DFT results

We ran r2SCAN+rVV10 on Ni2MoS2Se4 in P3m1, #156 and found that its calculated band gap is 0.0 eV.
We ran HSE06+D3 on Hf4SnS3Se7 in P3m1, #156 (+0.8% [1-100] uniaxial strain) and found that its calculated band gap is 1.0 eV.
When ZnCdHg3S2Te3 in Pm, #6 ((001) plane strained biaxially by +1%) is calculated with HSE06, the calculated band gap is 0.0 eV.
When In3GaAs2Sb2 in Amm2, #38 ((010) plane strained biaxially by +2%) is calculated with WC, the calculated band gap is 0.0 eV.